Computed values

a-Si$_{77}$B$_5$N$_{18}$ (at.%, density 2.387 g/cm³) | r²SCAN (remark: a learned potential made the glass) | ε(0) 15.5
a-(Ta$_2$O$_5$)$_{0.316}$(HfO$_2$)$_{0.382}$(BaO)$_{0.303}$ | r2SCAN+rVV10 (remark: a learned potential made the glass) | density ρ 7.609 g/cm³ | modulus of elasticity 89.6 GPa | avg. CN of cations 6.48 | mean bond length 2.261 Å | E$_{form}$ -3.33 eV atom⁻¹
amorphous Hf74Ta14Ti12 oxide | r2SCAN+rVV10 (remark: a learned potential made the glass) | density ρ 8.705 g/cm³ | modulus of elasticity 134 GPa | avg. CN of cations 6.27 | mean bond length 2.074 Å | E$_{form}$ -3.57 eV atom⁻¹
amorphous Al40Si40Ca20 oxynitride with 28% N | r²SCAN (remark: a learned potential made the glass) | ε(0) 8.57
a-Ge$_{40}$Se$_{60}$ (at.%) | r2SCAN with HSE06's shift (remark: a learned potential made the glass) | n(1550 nm) 2.819
a-As$_{32}$Te$_{42}$Se$_{26}$ | r2SCAN+rVV10 (remark: a learned potential made the glass) | density ρ 5.092 g/cm³ | modulus of elasticity 16.7 GPa | average atomic coordination 2.38 | mean bond length 2.591 Å | E$_{form}$ 0.0576 eV atom⁻¹
a-Ge$_{32}$Te$_{29}$Se$_{39}$ | r2SCAN with HSE06's shift (remark: a learned potential made the glass; this method failed a lab check: Tauc gap, between like materials) | computed Tauc bandgap E$_g$ 0.904 eV
amorphous Fe66B24P10 | r²SCAN (remark: a learned potential made the glass) | density ρ 6.898 g/cm³ | average atomic coordination 11.7 | mean bond length 2.424 Å | E$_{form}$ -0.0632 eV atom⁻¹
a-In$_8$Ge$_{13}$Te$_{20}$Se$_{59}$ | r2SCAN with HSE06's shift (remark: a learned potential made the glass; this method failed a lab check: Tauc gap, between like materials) | computed Tauc bandgap E$_g$ 1.12 eV
a-As$_{39}$Sb$_6$Te$_{22}$Se$_{33}$ | a learned potential | density ρ 4.814 g/cm³ | number density (ρ$_N$) 31.98 atoms/nm³ | average coordination number Z 2.493
a-(Al$_2$O$_3$)$_{0.46}$(HfO$_2$)$_{0.438}$(TiO$_2$)$_{0.102}$ | r2SCAN+rVV10 (remark: a learned potential made the glass) | density ρ 5.440 g/cm³ | modulus of elasticity 157 GPa | avg. CN of cations 5.20 | mean bond length 1.927 Å | E$_{form}$ -3.38 eV atom⁻¹
a-(SiO$_2$)$_{0.771}$(Y$_2$O$_3$)$_{0.067}$(CaO)$_{0.112}$(Na$_2$O)$_{0.05}$ | r2SCAN with HSE06's shift (remark: a learned potential made the glass) | computed Tauc bandgap E$_g$ 6.60 eV | n(633 nm) 1.576
amorphous In57Ga21Zn13Hf9 oxide | r2SCAN+rVV10 (remark: a learned potential made the glass) | density ρ 6.716 g/cm³ | modulus of elasticity 113 GPa | avg. CN of cations 5.28 | mean bond length 2.085 Å | E$_{form}$ -2.02 eV atom⁻¹
a-(SnO$_2$)$_{0.515}$(In$_2$O$_3$)$_{0.227}$(ZnO)$_{0.258}$ | r2SCAN+rVV10 (remark: a learned potential made the glass) | density ρ 6.569 g/cm³ | modulus of elasticity 113 GPa | avg. CN of cations 5.47 | mean bond length 2.090 Å | E$_{form}$ -1.75 eV atom⁻¹
a-SiO$_{0.687}$N$_{0.875}$ | r²SCAN (remark: a learned potential made the glass) | ε(0) 6.70
Fe$_{64}$Y$_{20}$Co$_{16}$ amorphous alloy | r²SCAN (remark: a learned potential made the glass) | density ρ 6.708 g/cm³ | average atomic coordination 12.1 | mean bond length 2.775 Å | E$_{form}$ 0.0741 eV atom⁻¹
a-(ZrO$_2$)$_{0.444}$(HfO$_2$)$_{0.321}$(Nb$_2$O$_5$)$_{0.142}$(Y$_2$O$_3$)$_{0.093}$ | r2SCAN with HSE06's shift (remark: a learned potential made the glass) | computed Tauc bandgap E$_g$ 4.46 eV | n(633 nm) 2.168
a-Si$_{35}$N$_{40}$H$_{25}$ (at.%, density 2.062 g/cm³) | r2SCAN+rVV10 (remark: a learned potential made the glass) | modulus of elasticity 94.1 GPa | mean bond length 1.755 Å | E$_{form}$ -0.748 eV atom⁻¹ | pressure -2.0 GPa
amorphous Zr74P14Si12 | r²SCAN (remark: a learned potential made the glass) | density ρ 6.095 g/cm³ | average atomic coordination 11.7 | mean bond length 3.082 Å | E$_{form}$ -0.594 eV atom⁻¹
a-(In$_2$O$_3$)$_{0.351}$(SnO$_2$)$_{0.392}$(WO$_3$)$_{0.257}$ | r2SCAN with HSE06's shift (remark: a learned potential made the glass) | computed Tauc bandgap E$_g$ 3.17 eV | n(633 nm) 2.075
amorphous Ge31Sb13Se39Te17 | r2SCAN with HSE06's shift (remark: a learned potential made the glass; this method failed a lab check: Tauc gap, between like materials) | computed Tauc bandgap E$_g$ 0.885 eV
a-Si$_{0.78}$Ta$_{0.22}$O$_{1.457}$N$_{0.435}$ | r²SCAN (remark: a learned potential made the glass) | E$_{form}$ -2.403 eV atom⁻¹
a-(ZnO)$_{0.654}$(Ga$_2$O$_3$)$_{0.235}$(HfO$_2$)$_{0.111}$ | r2SCAN+rVV10 (remark: a learned potential made the glass) | density ρ 5.899 g/cm³ | modulus of elasticity 101 GPa | avg. CN of cations 4.53 | mean bond length 1.963 Å | E$_{form}$ -2.00 eV atom⁻¹
amorphous Hf84Mg16 oxynitride with 49% N | r2SCAN with HSE06's shift (remark: a learned potential made the glass) | computed Tauc bandgap E$_g$ 3.28 eV | n(633 nm) 2.436